- HfZrCoAs, (100) film, about 10 Å thick (on the ordered crystal's own axes): optPBE-vdW vacuum work function 4.2 eV
- hexagonal YbPdPb(10-10) surface in P-62m, No. 189, 13.5 Å thin film: PBEsol vacuum work function 3.4 eV
- monoclinic Au<sub>3</sub>Cu<sub>7</sub>(100) surface in C2/m, No. 12, 19.9 Å thin film: HSEsol vacuum work function 4.6 eV
- SrScPt2Ga2 in P-3m1, (11-20) surface, 8.8 Å film: r²SCAN vacuum work function 3.6 eV
- orthorhombic Ag<sub>5</sub>Cu<sub>4</sub>(010) surface in Fmmm, No. 69, 8.1 Å thin film: optB88-vdW vacuum work function 4.4 eV
- monoclinic Rb<sub>4</sub>Hg<sub>2</sub>O(010) surface in C2/m, No. 12, 4.2 Å thin film: HSE06 vacuum work function 2.0 eV
- MgZrAl, film with its surfaces parallel to the (10-10) planes, ~14 Å thick, indexed on the ordered crystal's axes, outermost Al replaced by Si: r²SCAN vacuum work function 3.9 eV
- CaSn<sub>4</sub>Se<sub>6</sub>, film with its surfaces parallel to the (100) planes, ~9 Å thick, indexed on the ordered crystal's axes: HSE06 vacuum work function 4.9 eV
- hexagonal SrCuGe(11-20) surface in P6<sub>3</sub>/mmc, No. 194, 8.3 Å thin film: PBEsol vacuum work function 3.6 eV
- Nb<sub>2</sub>Se, film with its surfaces parallel to the (100) planes, approx. thickness 14 Å, Sb instead of the outermost Nb: PBEsol vacuum work function 4.2 eV
- cubic HfRuSb(110) surface in F-43m, No. 216, 4.4 Å thin film: TM vacuum work function 4.1 eV
- Rh5Ge2Si in Pbam, (100) surface, 13.4 Å film: r²SCAN+D3(BJ) vacuum work function 4.5 eV
- CaZn in Pm-3m, (110) surface, 5.1 Å film: r²SCAN vacuum work function 3.0 eV
- orthorhombic ZrCoSi(001) surface in Pnma, No. 62, 10.6 Å thin film: PBEsol vacuum work function 3.5 eV
- trigonal Hf<sub>2</sub>ZrC<sub>2</sub>N(11-20) surface in P3m1, No. 156, 9.8 Å thin film: MS-B86bl vacuum work function 3.0 eV
- orthorhombic TiV<sub>2</sub>Mn(010) surface in Immm, No. 71, 12.4 Å thin film: HSE06 vacuum work function 4.7 eV
- tetragonal MgSc<sub>4</sub>Al<sub>5</sub>(101) surface in P4/mmm, No. 123, 12.5 Å thin film: r²SCAN vacuum work function 3.7 eV
- Ta3Mo4 in R-3m, (0001) surface, 13.0 Å film: SCAN+rVV10 vacuum work function 4.0 eV
- monoclinic WInO<sub>4</sub>(001) surface in P2<sub>1</sub>/c, No. 14, 8.0 Å thin film: PBEsol vacuum work function 6.1 eV
- hexagonal ScNbN<sub>2</sub>(11-20) surface in P6<sub>3</sub>/mmc, No. 194, 4.6 Å thin film: PBEsol vacuum work function 3.3 eV
- FeCo<sub>4</sub>, film with its surfaces parallel to the (0001) planes, roughly 8 Å in thickness, corresponding to a {111} face of the cubic parent: vdW-DF2 vacuum work function 4.8 eV
- tetragonal Sc<sub>4</sub>AsS<sub>3</sub>(100) surface in I4/mmm, No. 139, 13.1 Å thin film: r²SCAN+D3(BJ)-ATM vacuum work function 3.0 eV
- NiCuTe, film with its surfaces parallel to the (001) planes, ~12 Å thick, indexed on the ordered crystal's axes, outermost Cu replaced by Mn: PBEsol vacuum work function 4.0 eV
- Ca<sub>2</sub>Mg<sub>4</sub>Zn, film with its surfaces parallel to the (0001) planes, ~15 Å thick, indexed on the ordered crystal's axes, outermost Mg replaced by Cd: MS0 vacuum work function 4.0 eV
- Pt2Ni3Sn4 in P3m1, (11-20) surface, 8.3 Å film: HSE06 vacuum work function 4.6 eV
- tetragonal Ag<sub>5</sub>Cu<sub>3</sub>(100) surface in I4mm, No. 107, 9.9 Å thin film: PBEsol vacuum work function 4.4 eV
- rhombohedral Sc<sub>4</sub>RhCu<sub>2</sub>Ga(10-10) surface in R-3m, No. 166, 4.0 Å thin film: PBEsol vacuum work function 3.3 eV
- monoclinic La<sub>3</sub>Ga<sub>2</sub>Ge<sub>4</sub>(010) surface in C2/m, No. 12, 8.5 Å thin film: HSE06 vacuum work function 3.7 eV
- VPd, film with its surfaces parallel to the (001) planes, approx. thickness 12 Å, Co instead of the outermost Pd: vdW-DF-cx vacuum work function 4.2 eV
- monoclinic HfZr<sub>2</sub>STe<sub>5</sub> in Cm, No. 8, free-standing 2D crystal, 2-layer slab: HSE06+D3(BJ) vacuum work function 4.9 eV
- tetragonal ZrV<sub>2</sub>Ga<sub>4</sub>(101) surface in I4/mmm, No. 139, 12.0 Å thin film: HSE06 vacuum work function 4.6 eV
- tetragonal MnCo<sub>5</sub>Ga<sub>4</sub>(110) surface in P4/mmm, No. 123, 4.0 Å thin film: PBEsol vacuum work function 4.8 eV